Calculated properties

[PBEsol on r2SCAN geometries] α-cristobalite SiO2(101) with 4.9 single silanols per nm², then modified (added HCl: 0.6 per nm²), recoil ejection of H2O from the surface, kick along the outward normal to the group H2O as a whole, which has no covalent bonds to the surface and whose O lies 0.34 Å below the highest atom, 1.63 nm² cell at 0 K (remark: not checked against measurements): E_removal (neutral H2O to infinite separation, unrelaxed) = 0.73 eV
[r2SCAN] (-111) twin boundary in monoclinic HfO2 with Al substituted on a Hf site, substituting for Hf 0.8 Å from the boundary plane, charge -1, one solute atom per 1.32 nm² (remark: not checked against measurements; no finite-size charge correction; the two grains differ in potential): segregation energy relative to a substitutional site in bulk HfO2 (negative = favorable segregation) = -0.60 eV
[r2SCAN+rVV10//rev-vdW-DF2] cleavage of NiCl2* into NiCl* + Cl* on a δ-Ni2Si(100) slab (cell axes b < a < c) terminated by Ni and pre-covered by 5.7 I per nm², 1.05 nm² cell (remark: the same calculation in rev-vdW-DF2 missed its lab check on clean surfaces' barriers; it may split as it lands; the barrier may be too low, as DFT didn't follow the whole path): forward activation barrier from the adsorbed reactant = 0.99 eV
[binary-encounter-Bethe (BEB) theory on Hartree-Fock orbitals with an ωB97M-V threshold] gaseous Sc(SMe)3, name: tris(methanethiolato)scandium (remark: not checked against measurements): ⟨σ_ion v⟩ for Maxwellian electrons at kT_e = 2 eV = 1.3e-15 m³/s, ⟨σ_ion v⟩ for Maxwellian electrons at kT_e = 3 eV = 8.3e-15 m³/s, ⟨σ_ion v⟩ for Maxwellian electrons at kT_e = 5 eV = 4.4e-14 m³/s, ⟨σ_ion v⟩ for Maxwellian electrons at kT_e = 10 eV = 2e-13 m³/s